First-principles data

Formula; Case; Method; Remark; Result
one Cl atom on free-standing graphene with a six-atom hole (one ring); at the point of landing; RPBE-D3(0) on r2SCAN+rVV10 geometries; -; "net spin moment 1 μB; size of the largest atomic moment that opposes the main one (in its PAW sphere) 0.51 μB; size of the largest atomic moment (in its PAW sphere) 0.52 μB"
one S atom on free-standing graphene with one N_4V_2 centre (a divacancy whose 4 rim atoms are N); at the point of landing; r2SCAN+rVV10; the spin state depends on the k-mesh; net spin moment 0.83 μB
interstitial O atom in the vicinity of the a-HfO2/a-InGaZnO4 interface; 0.7 Å inside amorphous InGaZnO4 from interface 2, 1×Hf + 1×In + 1×O bonding in charge state +1, 2×Hf + 1×In in charge state -2; HSE; one site in one model; "net spin moment (charge state 0) 0.00 μB; length of the O atom's shortest bond, to O (charge state 0) 1.439 Å; intrinsic atomic orbital (IAO) charge of the O atom (charge state 0) -0.46 e"
normal Si–Si bond plus 2 extra Cl atoms near the interface of SiO2 with Si(001) (model 2); d_int = 1.9 Å (in Si, from interface #1); HSE; "one site in one model; its depth differs with its charge"; net spin moment (charge state 0) 0.00 μB
interstitial Cu atom in the vicinity of the a-Al2O3/a-InGa3Zn2O8 interface; 1.0 Å from interface 2 in a-InGa3Zn2O8, bonded to 4 O for q = +3 and to 2 O for q = +1; HSE; "one site in one model; the defect moves or rebonds away from this site"; "net spin moment (charge state +2) 1 μB; length of the Cu atom's shortest bond, to O (charge state +2) 1.886 Å; intrinsic atomic orbital (IAO) charge of the Cu atom (charge state +2) 1.31 e; largest Hirshfeld spin of one atom, on Cu (charge state +2) 0.72 μB"
interstitial In atom in the vicinity of the a-Al2O3/a-InGaZn4O7 interface; 4.6 Å into the amorphous Al2O3 from interface 1, bonded to 5 O at charge +3, bonded to 1 Al + 3 O at charge +1; HSE; one site in one model; "net spin moment (charge state +1) 0.00 μB; length of the In atom's shortest bond, to O (charge state +1) 2.132 Å; intrinsic atomic orbital (IAO) charge of the In atom (charge state +1) 0.69 e"
N interstitial defect near the interface between SiO2 and the underlying Si3N4; 1.7 Å from interface 1 in a-SiO2, bonded to 3 Si for q = +1 and to 2 Si for q = -3; HSE; "one site in one model; the defect moves or rebonds away from this site; its depth differs with its charge"; "net spin moment (charge state -3) 0.00 μB; length of the N atom's shortest bond, to Si (charge state -3) 1.615 Å; intrinsic atomic orbital (IAO) charge of the N atom (charge state -3) -1.23 e"
one F atom on free-standing monolayer 1H-WS2 with two S vacancies, one in each face and as close as they can be; at the transition state for passing through; HSE06-D3(BJ) on r2SCAN+rVV10 geometries; bonds of the sheet break open; "net spin moment 1 μB; size of the largest atomic moment that opposes the main one (in its PAW sphere) 0.86 μB; size of the largest atomic moment (in its PAW sphere) 0.94 μB; computed gap between the filled and empty levels at Γ (in a periodic sheet of 79 atoms) 1.46 eV"